Computed values

Li4GeSi (Amm2) by r2SCAN meta-GGA → density 2.41 g/cm³, energy above competing phases 66 meV/atom, cohesive energy 2.74 eV/atom, states at Fermi level 0.20 per eV per atom
AuSnP (Cc) by optB86b-vdW → density 8.33 g/cm³
La3ThPt3 (R-3c) by r2SCAN meta-GGA → density 10.62 g/cm³, energy above competing phases 9 meV/atom, cohesive energy 6.09 eV/atom, states at Fermi level 0.92 per eV per atom
InRhTe₂ (P3̄m1) by r²SCAN+rVV10 → density 7.60 g/cm³, energy above competing phases 139 meV/atom, cohesive energy 3.71 eV/atom, states at Fermi level 0.27 per eV per atom
CaIn2Pb2 (C2/m) by r2SCAN meta-GGA → density 7.95 g/cm³, cohesive energy 2.77 eV/atom, states at Fermi level 0.423 per eV per atom
BLiO₂ (I4̄2d) by GGA-PBEsol → density 2.89 g/cm³ [measured: BLiO2 (phase not stated): density 2.18 g/cm³ (298 K, monoclinic)]
Na₂SO₄·H₂O (P1) by GGA-PBEsol → density 1.99 g/cm³
AcO₄Ta (Cmc2₁), NM calculation by r2SCAN meta-GGA → density 9.18 g/cm³, cohesive energy 7.34 eV/atom
Ti2Be2Ge (Cmmm) by r2SCAN meta-GGA → density 4.87 g/cm³, energy above competing phases 109 meV/atom, cohesive energy 4.56 eV/atom, states at Fermi level 0.40 per eV per atom
CsLiO (I4/mmm) by r²SCAN+U → density 3.56 g/cm³, energy above competing phases 106 meV/atom
Li₂Mo₂N₄Zn (R3̄m) by r2SCAN meta-GGA → density 5.52 g/cm³, cohesive energy 4.45 eV/atom, states at Fermi level 0.186 per eV per atom
As₂Mn (Pnnm) by r2SCAN meta-GGA → density 6.13 g/cm³, energy above competing phases 21 meV/atom, cohesive energy 3.27 eV/atom, states at Fermi level 0.31 per eV per atom
ThCu2P2 (P-3m1) by r²SCAN+rVV10 → density 7.82 g/cm³, energy above competing phases 37 meV/atom, cohesive energy 5.21 eV/atom
BBeH₆Li (C2) by r2SCAN meta-GGA → density 0.56 g/cm³, energy above competing phases 92 meV/atom, cohesive energy 3.03 eV/atom
NaRu2As2 (I4/mmm) by rev-vdW-DF2 → density 6.90 g/cm³, states at Fermi level 0.49 per eV per atom
CCdNb₂ (R3̄m) by r²SCAN+rVV10 → density 8.26 g/cm³, energy above competing phases 53 meV/atom, cohesive energy 6.05 eV/atom, states at Fermi level 0.47 per eV per atom
Mn2PdH (I-4m2) by r2SCAN meta-GGA → density 7.54 g/cm³, energy above competing phases 84 meV/atom, cohesive energy 3.44 eV/atom, states at Fermi level 0.34 per eV per atom
Br₃ClCuLi₃ (P3m1) by r2SCAN meta-GGA → density 3.22 g/cm³, energy above competing phases 20 meV/atom, cohesive energy 3.20 eV/atom
Sr(BrO3)2·H2O (C2/c) by r2SCAN meta-GGA → density 3.80 g/cm³, energy above competing phases 89 meV/atom, cohesive energy 3.23 eV/atom [measured: density 3.773 g/cm³]
Bi₃BrI (C2/m) by r²SCAN+rVV10 → density 7.48 g/cm³, energy above competing phases 21 meV/atom, cohesive energy 2.45 eV/atom, states at Fermi level 0.00 per eV per atom
Cu₂O₄Sr (Fmmm) by r2SCAN meta-GGA → density 4.75 g/cm³, energy above competing phases 24 meV/atom, cohesive energy 4.44 eV/atom
elpasolite Cs₂F₆GaK by r2SCAN meta-GGA → density 4.49 g/cm³, energy above competing phases -38 meV/atom, cohesive energy 4.12 eV/atom
CrKTe₃ (Cmcm) by r²SCAN+rVV10 → density 5.07 g/cm³, energy above competing phases 40 meV/atom, cohesive energy 3.06 eV/atom, states at Fermi level 0.26 per eV per atom
RhBe5 (F-43m) by r2SCAN meta-GGA → density 4.70 g/cm³, energy above competing phases -44 meV/atom, states at Fermi level 0.26 per eV per atom